Calculated properties

| crystal | symmetry | method | remark | bulk modulus K [GPa] |
|---|---|---|---|---|
| Tl2MnSiSe4 | I-42m | DFT (PBEsol) | not the ground state | 32 |
| HfTiCrIr | I4/mmm, no. 139 | MACE-MPA-0 (machine-learned potential) | - | 160 |